First-principles data

clean (001) face of TiSi₂ in the C54 structure, N atom (bonded to 2 H, and to Si and Ti of the surface) of intact adsorbed NH2, surface coverage 0.64 nm⁻²; r2SCAN ΔSCF on r2SCAN+rVV10 geometries (remark: not checked against measurements; the thin slab distorts; the surface is metastable, as it has a lower form); core-level N 1s binding-energy shift (relative to N bonded to 3 H in gaseous NH3, after adding the adsorbate-free surface's work function) -2.86 eV; initial-state part of the N 1s shift (relative to N bonded to 3 H in gaseous NH3, after adding the adsorbate-free surface's work function) 1.26 eV; final-state (screening) part of the N 1s shift (relative to N bonded to 3 H in gaseous NH3, after adding the adsorbate-free surface's work function) -4.12 eV
clean (100)-oriented TiN surface, N atom (bonded to N and 2 Ti of the surface) of reacted NF3 (split into N (on N and Ti) and 3 × F (on Ti)), surface coverage 0.86 nm⁻²; RPBE ΔSCF on r2SCAN+rVV10 geometries (remark: not checked against measurements; other products may be lower); core-level N 1s binding-energy shift (relative to N bonded to 3 F in gaseous NF3, after adding the adsorbate-free surface's work function) -14.24 eV
wurtzite aluminium nitride (P6₃mc), (Si_Al + V_N) complex, charge 0, atom: N with 1 Si at 1.85 Å and 3 Al at 1.91 to 1.93 Å, 1.8 Å from the defect; PBEsol ΔSCF on r2SCAN geometries (remark: such values missed their lab check); core-level N 1s binding-energy shift (relative to the perfect crystal) 0.27 eV
hydroxylated MgO(111), with 13.1 bridging OH per nm², N atom (in C6H6N; bonded to H and C, and to 3 Mg of the surface; donating 2 H bonds to O) of the adsorbed product of the step OH* + aniline → NHPh* + H2O, coverage 1.09 per nm²; HSE06 ΔSCF on r2SCAN+rVV10 geometries (remark: not checked against measurements; the product may have lower forms); core-level N 1s binding-energy shift (relative to N bonded to 2 H and C in gaseous aniline) -5.21 eV
bare Ru(0001), N atom (bonded to N, and to 3 Ru of the surface) of intact adsorbed N2O, coverage 0.99 per nm²; RPBE ΔSCF on r2SCAN+rVV10 geometries (remark: not checked against measurements; at best metastable, as a reacted form is lower); core-level N 1s binding-energy shift (relative to N bonded to N in gaseous N2O, after adding the adsorbate-free surface's work function) -5.19 eV
bare Si0.5Ge0.5(100), with buckled dimers (p(2×2)), N atom (in C2H6N; bonded to 2 C, and to Si of the surface) of reacted SiMe2(NMe2)2 (split into C4H12NSi (on Ge and Si) and C2H6N (on Si)), coverage 0.82 per nm²; HSE06 ΔSCF on r2SCAN+rVV10 geometries (remark: not checked against measurements; one random arrangement of the alloy; other products may be lower); core-level N 1s binding-energy shift (relative to N bonded to 2 C and Si in gaseous SiMe2(NMe2)2) -0.52 eV
α-cristobalite SiO2(101) with 4.9 NH2 per nm², N atom (in C9H24HfN3; bonded to 2 C and Hf; accepting an H bond from N) of the adsorbed product of the step N-H* + Hf(NEtMe)4 → N-Hf(NEtMe)3* + HNEtMe, coverage 0.61 per nm²; r2SCAN ΔSCF on r2SCAN+rVV10 geometries (remark: not checked against measurements; one of several forms of this termination; the surface is metastable, as it has a lower form; the product may have lower forms); core-level N 1s binding-energy shift (relative to N bonded to 2 C and Hf in gaseous Hf(NEtMe)4) -0.74 eV; initial-state part of the N 1s shift (relative to N bonded to 2 C and Hf in gaseous Hf(NEtMe)4) -0.18 eV; final-state (screening) part of the N 1s shift (relative to N bonded to 2 C and Hf in gaseous Hf(NEtMe)4) -0.56 eV
clean (110)-oriented NiAl surface, N atom (bonded to 2 C and Sn, and to Al of the surface; N-C 1.47 Å, N-Sn 2.45 Å, N-surface Al 1.98 Å; one of 2 alike) of intact adsorbed Sn(NMe2)4, surface coverage 1.08 nm⁻²; r2SCAN ΔSCF on r2SCAN+rVV10 geometries (remark: not checked against measurements; partly dissociated, with a bond stretched by over 18%); core-level N 1s binding-energy shift (relative to N bonded to 2 C and Sn in gaseous Sn(NMe2)4, after adding the adsorbate-free surface's work function) -0.66 eV; initial-state part of the N 1s shift (relative to N bonded to 2 C and Sn in gaseous Sn(NMe2)4, after adding the adsorbate-free surface's work function) 1.53 eV; final-state (screening) part of the N 1s shift (relative to N bonded to 2 C and Sn in gaseous Sn(NMe2)4, after adding the adsorbate-free surface's work function) -2.19 eV
germanium-I, (N_Ge + V_Ge) complex, at the measured lattice, charge -3, atom: N with 3 Ge at 1.95 to 1.96 Å, part of the defect; r2SCAN ΔSCF (remark: such values missed their lab check; one k-point can split like atoms by about 0.3 eV; less sure, as charge may have moved towards the hole); core-level N 1s binding-energy shift (relative to N on Ge's site at charge -1) 0.00 eV; final-state (screening) part of the N 1s shift (relative to N on Ge's site at charge -1) 0.08 eV
bare Ir(111), N atom (bonded to 2 C and Ti) of intact adsorbed Ti(NMe2)4, coverage 0.98 per nm²; PBEsol ΔSCF on r2SCAN+rVV10 geometries (remark: not checked against measurements; the hole is probably overscreened in this small cell; a charge-transfer final state, so the main line may lie higher); core-level N 1s binding-energy shift (relative to N bonded to 2 C and Ti in gaseous Ti(NMe2)4, after adding the adsorbate-free surface's work function) 0.52 eV
beta-trisilicon tetranitride (P6₃/m), (C_N + Ti_Si) complex, charge -1, on the N site with 3 Si at 1.73 to 1.74 Å, atom: N with 2 Si at 1.68 to 1.69 Å and 1 Ti at 1.91 Å, 1.9 Å from the defect; HSE06 ΔSCF on r2SCAN geometries (remark: such values missed their lab check); core-level N 1s binding-energy shift (relative to the same site in the perfect crystal) -1.42 eV; core-level N 1s binding-energy shift (relative to the mean over N's sites in the perfect crystal) -1.72 eV
Si2N2O (Cmc21), interstitial H, charge -1, atom: N with 3 Si at 1.69 to 1.98 Å, 3.5 Å from the defect; PBEsol ΔSCF on r2SCAN geometries (remark: such values missed their lab check); core-level N 1s binding-energy shift (relative to the perfect crystal) -1.59 eV